Calculations on H2 on fluorinated r-TiO2(110) with terminal and bridging F densities of 5.2 and 5.2 nm⁻² (adsorbed without dissociation, 0.87/nm²) with r2SCAN+rVV10 (remark: the surface is metastable, as it has a lower form) yield a shortest nonbonded distance from adsorbate H to surface F of 2.75 Å and a largest change in H-H bond length on adsorption of 0.002 Å.
Calculations on ZrCp(NMe2)3 adsorbed on fluorinated α-Al2O3(0001), with 15.3 bridging F per nm² (adsorbed without dissociation, 0.73/nm²) with r2SCAN+rVV10 yield a shortest nonbonded distance from adsorbate H to surface F of 2.44 Å, a largest change in Zr-C bond length on adsorption of -0.049 Å, a largest change in Zr-N bond length on adsorption of 0.012 Å and a largest change in C-N bond length on adsorption of 0.011 Å.